Computed values

gaseous ScCp2(vinyl) by PBE0-D3(BJ) => electric dipole moment 1.78 D, HOMO level -6.46 eV, calculated HOMO–LUMO gap 5.03 eV, ZPVE 549.9 kJ/mol, standard molar entropy S°_m(298 K) 470 J/(mol K), harmonic wavenumber of the most intense infrared absorption 808 1/cm
gaseous Zr(NH2)4 by PBE0-D3(BJ) => electric dipole moment 0.01 D, HOMO level -6.79 eV, calculated HOMO–LUMO gap 6.34 eV, ZPVE 255.5 kJ/mol, standard molar entropy S°_m(298 K) 406 J/(mol K), harmonic wavenumber of the most intense infrared absorption 624 1/cm
gaseous Si(NH2)3(OC(O)(CH3)) by ωB97X-D3(BJ) => dipole moment μ 1.30 D
an isolated pair of neutral Be and Ru atoms, lowest electronic state found, positive if the Ru end is positive by scalar-relativistic r2SCAN => μ at 0.4 Å separation 2.26 D, μ at 0.45 Å separation 2.54 D, μ at 0.5 Å separation 2.80 D, μ at 0.6 Å separation 3.17 D, μ at 0.7 Å separation 3.25 D, μ at 0.8 Å separation 3.06 D
gaseous n-C3F7, name: heptafluoropropyl radical by ωB97M-V without VV10//ωB97X-D3(BJ) => μ 0.47 D
free pair of neutral nickel and zinc atoms, positive sign corresponds to δ+ on Zn, lowest electronic state obtained by scalar-relativistic r2SCAN => μ at 0.25 Å separation -1.91 D, μ at 0.3 Å separation -0.43 D, μ at 0.35 Å separation 0.57 D, μ at 0.4 Å separation -0.22 D, μ at 0.45 Å separation -0.23 D, μ at 0.5 Å separation -0.18 D
free pair of neutral ruthenium and lanthanum atoms, positive sign corresponds to δ+ on La, lowest electronic state obtained by scalar-relativistic r2SCAN => μ at 0.8 Å separation 1.99 D, μ at 0.9 Å separation -1.37 D, μ at 1 Å separation 0.14 D, μ at 1.1 Å separation 1.91 D, μ at 1.2 Å separation 3.29 D, μ at 1.3 Å separation 4.10 D
free pair of neutral nickel and hafnium atoms, positive sign corresponds to δ+ on Hf, lowest electronic state obtained by scalar-relativistic r2SCAN => μ at 0.7 Å separation 4.36 D, μ at 0.8 Å separation 2.62 D, μ at 0.9 Å separation 2.83 D, μ at 1 Å separation 2.89 D, μ at 1.1 Å separation 2.94 D, μ at 1.2 Å separation 3.04 D
free pair of neutral silicon and silver atoms, positive sign corresponds to δ+ on Ag, lowest electronic state obtained by scalar-relativistic r2SCAN => μ at 1.1 Å separation 0.21 D, μ at 1.2 Å separation 0.39 D, μ at 1.3 Å separation 0.60 D, μ at 1.4 Å separation 0.84 D, μ at 1.5 Å separation 1.10 D, μ at 1.6 Å separation 0.58 D
an isolated pair of neutral Si and V atoms, lowest electronic state found, positive if the V end is positive by scalar-relativistic r2SCAN => μ at 0.15 Å separation -1.53 D, μ at 0.2 Å separation 1.93 D, μ at 0.25 Å separation 2.45 D, μ at 0.3 Å separation -0.16 D, μ at 0.35 Å separation -0.39 D, μ at 0.4 Å separation 6.01 D
gaseous Rh(EtCp)(C2H4)2, name: (ethylcyclopentadienyl)bis(ethylene)rhodium by ωB97M-V without VV10//ωB97X-D3(BJ) => μ 1.05 D
gaseous SiMe3(vinyl), name: vinyltrimethylsilane by ωB97M-V without VV10//ωB97X-D3(BJ) => μ 0.13 D